DFT results

Within PET-OMAD-S (machine-learned potential), ordered Mg$_{0.8}$Zn$_{0.2}$Se in R3m is found to have a volume of 25.4 Å³ per atom.